DFT results

| compound | space group | system | functional | remark | result | expt. |
|---|---|---|---|---|---|---|
| cassiterite (tin(IV) oxide) | - | - | r²SCAN | - | bulk modulus 207 GPa | bulk modulus 205 GPa |
| CNTaW | Pmm2, No. 25 | - | PBE+SOC | - | density of states within about 0.2 eV of the Fermi level 0.095 states/eV per atom | - |
| ordered Sn<sub>0.5</sub>Ge<sub>0.5</sub>STe<sub>0.5</sub>Se<sub>0.5</sub> | - | free-standing 2D crystal, uniaxial strain ε<sub>yy</sub> = +1%, y in-plane and ⊥ shortest lattice vector | GGA-PBE | - | transverse strain in the plane -0.284 % | - |
| CdHg<sub>2</sub>SeTe<sub>2</sub> | P3m1, No. 156 | - | Stillinger-Weber (force field) | - | lowest optical phonon at the zone centre (negative if imaginary) 34.36 cm⁻¹ | - |
| ordered In<sub>0.5</sub>Ga<sub>0.5</sub>As | P3m1, No. 156 | ε<sub>biax</sub> = -1.5% in the (0001) plane, all other strains zero | r2SCANh | - | calculated band gap 0.40 eV | unstrained In0.5Ga0.5As (alloy, F-43m): band gap 0.81 eV |
| ordered Si<sub>0.5</sub>Ge<sub>0.5</sub> | Cm, No. 8 | (010)-plane biaxial strain: -3% | GGA-PBEsol | doubtful | energy relative to the unstrained cell 22.68 meV/atom | - |
| ordered Ba<sub>0.5</sub>Sr<sub>0.5</sub>TiO<sub>3</sub> | Fm-3m, No. 225 | applied [001]–[110] shear of +2.25% | GGA-PBE | - | mean electron mass 0.59 m_e | - |
| Cd2CuO2Cl2 | I4/mmm | - | TPSS | doubtful: it includes the strain energy of another functional's geometry | energy of formation -0.78 eV/atom | - |
| RuSi<sub>2</sub> | Fm-3m, No. 225 | - | GGA-PBE | - | volume 15.4 Å³/atom | - |
| ordered ZnGeAs<sub>0.5</sub>P<sub>1.5</sub> | C2, No. 5 | at 3 gigapascals | MACE-MPA-0 (machine-learned potential) | - | volume 20.4 Å³/atom | - |
| CoIrMoNi | Pmmm, No. 47 | - | TPSS | - | energy of formation -0.07 eV/atom | - |
| Al<sub>5</sub>As<sub>3</sub>InP<sub>3</sub> | P1, No. 1 | - | SevenNet-0+D3(BJ) (machine-learned potential) | - | volume 22.2 Å³/atom | - |